Computed values

1. NaLiTaNbO6 [R3]: DFT-PBE direction-averaged hole mass m$_h$ (harmonic mean) 2.977 m_0, enthalpy of mixing ΔH$_{mix}$ from the R3 end members NaLiTa$_2$O$_6$ and NaLiNb$_2$O$_6$ 2.525 meV atom⁻¹